Simulation summary

Formula & Symmetry & System & Theory & Remark & Result \\
\hline
a-InGaZnO4 with OH coverage of 6.9 nm⁻² & - & surface Ga atom (bonded to 3 O, and to Cl of the adsorbate; 1.2 Å below the adsorbate-free surface's top heavy atom) beside reacted SiHCl3 (split into Cl2HSi (on O) and Cl (on Ga)), coverage 0.86 per nm² & r2SCAN on r2SCAN+rVV10 geometries & one small patch, and a learned potential made the glass; the surface is metastable, as it has a lower form; other products may be lower & ground-state Bader charge of Ga 1.83 e; Q_Bader of Ga (final state, incl. core-hole charge) 2.19 e \\
GaP & - & P_Ga, charge +2, atom: Ga with 4 P at 2.34 to 2.44 Å, 3.9 Å from the defect & DFT (r2SCAN) & - & ground-state Bader charge of Ga 0.80 e; Bader charge difference Δq of Ga (defective minus pristine crystal) 0.00 e \\
beta-Ga2O3 & C2/m & F_O-C_O, charge -1, on the O site with 4 Ga at 1.87 to 2.07 Å and the O site with 3 Ga at 1.84 to 1.94 Å, atom: Ga with 1 C at 1.93 Å, 4 O at 1.96 to 2.08 Å and 1 F at 2.36 Å, 1.9 Å from the defect & DFT (r2SCAN) & - & ground-state Bader charge of Ga 1.77 e; Bader charge difference Δq of Ga (defective minus pristine crystal) -0.23 e \\
pristine GaAs(110) & - & surface Ga atom (bonded to 3 As, and to Cl of the adsorbate; 0.3 Å below the adsorbate-free surface's top heavy atom) beside the adsorbed product of the step MoO2Cl2 → MoO2Cl* + Cl*, coverage 0.74 per nm² & r2SCAN on r2SCAN+rVV10 geometries & the product may have lower forms & ground-state Bader charge of Ga 0.93 e; Q_Bader of Ga (final state, incl. core-hole charge) 0.93 e \\
GaN & - & V_N-Mg_Ga, charge +2 & DFT (r2SCAN) & - & q_Bader(Ga) averaged over 2 atoms 3.9 Å from the defect center 1.61 e; q_Bader(N) averaged over 2 atoms 4.2 Å from the defect center -1.59 e \\